Within r²SCAN, trigonal Pr₂O₂(CN₂) (P3̄m1) is found to have a mean phonon frequency (Pr) of 148 cm-1, a mean phonon frequency (C) of 844 cm-1, a mean phonon frequency (O) of 405 cm-1 and a mean phonon frequency (N) of 541 cm-1. Within r²SCAN, orthorhombic Ca₅Al₆O₁₄ (Cmc2₁) is found to have a mean phonon frequency (Ca) of 220 cm-1, a mean phonon frequency (Al) of 483 cm-1 and a mean phonon frequency (O) of 463 cm-1. huntite-type NdGa₃(BO₃)₄ was studied in r²SCAN, where its mean phonon frequency (Nd) equals 135 cm-1, its mean phonon frequency (Ga) equals 233 cm-1, its mean phonon frequency (B) equals 904 cm-1 and its mean phonon frequency (O) equals 525 cm-1. rhombohedral Ba₃Ga(BO₃)₃ (R3̄) was studied in r²SCAN, where its mean phonon frequency (Ba) equals 110 cm-1, its mean phonon frequency (Ga) equals 219 cm-1, its mean phonon frequency (B) equals 884 cm-1 and its mean phonon frequency (O) equals 466 cm-1. Within r2SCAN+U, rhombohedral Sr₃NiPtO₆ (R3̄c) is found to have a mean phonon frequency (Sr) of 148 cm-1, a mean phonon frequency (Ni) of 165 cm-1, a mean phonon frequency (Pt) of 202 cm-1 and a mean phonon frequency (O) of 396 cm-1. rhombohedral KZn₂(BO₃)Br₂ (R32) was studied in r²SCAN, where its mean phonon frequency (K) equals 103 cm-1, its mean phonon frequency (Zn) equals 185 cm-1, its mean phonon frequency (B) equals 904 cm-1, its mean phonon frequency (O) equals 511 cm-1 and its mean phonon frequency (Br) equals 86 cm-1. trigonal NiGeF₆ (P3̄1c) was studied in r2SCAN+U, where its mean phonon frequency (Ni) equals 223 cm-1, its mean phonon frequency (Ge) equals 315 cm-1 and its mean phonon frequency (F) equals 352 cm-1. AgCrTeO6 (Cc) was studied in r²SCAN, where its mean phonon frequency (Ag) equals 130 cm-1, its mean phonon frequency (Cr) equals 326 cm-1, its mean phonon frequency (Te) equals 233 cm-1 and its mean phonon frequency (O) equals 454 cm-1. cubic DyPtBi (F4̄3m) was studied in r²SCAN, where its mean phonon frequency (Dy) equals 115 cm-1, its mean phonon frequency (Pt) equals 92 cm-1 and its mean phonon frequency (Bi) equals 100 cm-1. Within r²SCAN, monoclinic FeSbTe (P2₁/c) is found to have a mean phonon frequency (Fe) of 222 cm-1, a mean phonon frequency (Sb) of 131 cm-1 and a mean phonon frequency (Te) of 134 cm-1. Within r2SCAN+rVV10, monoclinic Sr₂AlGeP (P2₁/m) is found to have a mean phonon frequency (Sr) of 107 cm-1, a mean phonon frequency (Al) of 268 cm-1, a mean phonon frequency (Ge) of 125 cm-1 and a mean phonon frequency (P) of 250 cm-1. Within r2SCAN+rVV10, hexagonal LiAsF₆·3H₂O (P6₃mc) is found to have a mean phonon frequency (Li) of 372 cm-1, a mean phonon frequency (H) of 1664 cm-1, a mean phonon frequency (As) of 345 cm-1, a mean phonon frequency (O) of 393 cm-1 and a mean phonon frequency (F) of 345 cm-1.